Q: What does PBEsol give for layered perovskite Sr2Nb2O7 (space group No. 36) (-2.4% axial strain in the [001] direction)?
A: The electron effective mass is 0.84 m_0.

Q: What does PBE+U give for Ni3PO7 (space group R3m)?
A: The magnetic moment per atom is 0.00 μB per atom.

Task: estimate the r²SCAN result for V4CrTe4 (space group I4/m).
Answer: average volume per atom 20.6 A^3/atom

Q: What does PET-MAD-S 1.6 (machine-learned potential) give for Hf3ZrC3N (space group No. 38)?
A: The average volume per atom is 12.4 A^3/atom.

Task: estimate the r²SCAN result for Co2NiAl5 (space group No. 166).
Answer: DOS near EF (about ±0.2 eV) 0.676 states/eV per atom, degree of spin polarisation around EF -56.35 % and max. atomic spin moment ms 1.640 μB

Q: What does PBEsol give for CdHgZn6Te8 (space group No. 8) (-3% axial strain in the [010] direction)?
A: The hole eff. mass (directional harmonic avg.) is 0.183 m_0, the energy relative to the unstrained structure is 4.999 meV atom⁻¹ and the stress along the uniaxial loading direction (positive for tension) is -1.771 GPa.

Task: estimate the HSE06 result for Y2Ni3ZnGe4 (space group No. 115) (pressurized to 8 GPa).
Answer: DOS near EF (about ±0.2 eV) 0.251 states/eV per atom

Q: What does PBEsol give for Rh4Ni3PtGe4 (space group P-43m) (at 3 GPa)?
A: The calculated band gap Eg is 0.00 eV.